Q: What does r²SCAN give for Si3Ti2Zr (I4/mmm) (fixed ZrPd2Si3 cell)?
A: The ⟨dNN⟩ is 2.430 Å and the mean distance between the Ti site and its first-shell neighbors is 2.397 Å.

Q: What does r²SCAN give for Co2ZrSi2 (I4/mmm) (-3% uniaxial strain along [100], other dimensions held)?
A: The ⟨dNN⟩ is 2.325 Å, the smallest first-neighbour distance of cobalt is 2.196 Å and the d_max from Co to its first coordination shell is 2.218 Å.